Calculations on the initial uptake of ZrCl4 after the inhibitor butanethiol (100 Pa; a full layer wherever it stays) on clean TiN(100) versus NH$_{2}$/NH-terminated amorphous Si$_{3}$N$_{4}$ (4.3 and 4.3 nm⁻², respectively) (precursor partial pressure 10 Pa) with transition-state theory on rev-vdW-DF2//r2SCAN+rVV10 (no better than guessing on published processes) (remark: this method missed its lab check on sticking probabilities; first steps on ideal surfaces, not a film's selectivity; one patch of a glass that a learned potential made; the limits are for a further step that takes 1 s or no time; the slab has a lower form; this approach missed its lab check on selectivity; uptake on Si3N4 may be too high; uptake on TiN(100) is rough) yield a lower-bound estimate of the decadic logarithm of the uptake-rate ratio of TiN(100) to Si$_{3}$N$_{4}$ at 150 °C of -39.1, a lower-bound estimate of the decadic logarithm of the uptake-rate ratio of TiN(100) to Si$_{3}$N$_{4}$ at 250 °C of -32.4, a lower-bound estimate of the decadic logarithm of the uptake-rate ratio of TiN(100) to Si$_{3}$N$_{4}$ at 350 °C of -27.8, an upper-bound log10 uptake-rate ratio TiN(100)/Si$_{3}$N$_{4}$ at 150 °C of -37.0, an upper-bound log10 uptake-rate ratio TiN(100)/Si$_{3}$N$_{4}$ at 250 °C of -30.7 and an upper-bound log10 uptake-rate ratio TiN(100)/Si$_{3}$N$_{4}$ at 350 °C of -26.4.